[BEEF-vdW] V2TaSn (No. 63), biaxially strained by -0.75% in the (001) plane: density of states within about 0.2 eV of the Fermi level = 0.914 states/eV per atom, energy relative to the unstrained cell = 1.905 meV/atom, mean in-plane stress, positive in tension = -2.166 GPa
[r2SCAN] AuSiP2 (No. 115): density of states within about 0.2 eV of the Fermi level = 0.389 states/eV per atom, mean Fermi velocity = 4.406 10⁵ m/s, Drude plasma energy (mean over directions) = 3.471 eV, Drude plasma energy (in the basal plane) = 3.777 eV, Drude plasma energy (along c) = 2.761 eV, resistivity times mean free path, ρλ (mean over directions) = 20.58 10⁻¹⁶ Ω m²
[LDA (VWN)] FeSb2 (I4/mcm): density of states within about 0.2 eV of the Fermi level = 0.971 states/eV per atom, spin polarisation near the Fermi level = -46.06 %, largest spin moment on one atom = 2.258 μB
[LAK] BaPdSnSi2 (No. 107), shear strain of +3% between the [001] and [110] directions: density of states within about 0.2 eV of the Fermi level = 0.346 states/eV per atom
[LDA] Pb2Sc2STe4 (R3m): density of states within about 0.2 eV of the Fermi level = 0.197 states/eV per atom
[SG4] aluminum diboride (No. 191), +2.4% [11-20] uniaxial strain: density of states within about 0.2 eV of the Fermi level = 0.124 states/eV per atom, energy relative to the unstrained cell = 8.162 meV/atom, uniaxial stress, positive in tension = 12.57 GPa
[r2SCAN+D3(BJ)+SOC] CuAgHgSnSe2Te2 (C2): density of states within about 0.2 eV of the Fermi level = 0.063 states/eV per atom
[rSCAN] CdZnGe2Bi4 (No. 82): density of states within about 0.2 eV of the Fermi level = 0.087 states/eV per atom